First-principles data

When lead replacing silicon in Sc5Si3 in P6_3/mcm (1 out of 12) is calculated with PET-OMat-S (machine-learned potential), the substitution energy is 1.12 eV.
We ran PBEsol on In4Sr3Ge2(110) surface in C2/m (17.2-Å-thick slab) and found that its average DOS within approximately ±0.2 eV of the Fermi level is 0.232 states/eV per atom.
We ran r2SCAN+D3(BJ) on sulfur replacing selenium (site 3 of 7) in ordered NbWSe3.5Te0.5 in P1 (1 out of 14) and found that its average DOS within approximately ±0.4 eV of the Fermi level is 0.462 states/eV per atom.
We ran SevenNet-l3i5 (machine-learned potential) on Mo2BaF8(010) surface in Immm (8.3-Å-thick slab) (remark: not the ground state) and found that its specific surface energy is 0.08 J m⁻².